Simulation summary

When GaPb7S4Te4 (P1) (far pair) is calculated with PBEsol, the calculated gap between the highest occupied and lowest unoccupied levels is 0.000 eV.
We ran LDA on a Cu-on-Zn substitution (site 1 of 3) in rhombohedral ordered Cd₀.₆₂₅Zn₀.₃₇₅Se₀.₇₅Te₀.₂₅ (No. 160) (1 in 9) (remark: doubtful) and found that its total spin magnetic moment of the cell is 0.282 μB and its maximum site-projected spin moment is 0.047 μB.
When a neutral Cr vacancy defect in trigonal Ba₃NbCr₂O₉ (No. 164) (30-atom cell, from the pure elements) is calculated with r²SCAN, the formation energy E_f is 6.5 eV.
We ran r²SCAN on monoclinic Ag₅Al₇ (No. 6) and found that its density of states N(E) averaged over approximately E_F ± 0.4 eV is 0.259 states/eV per atom.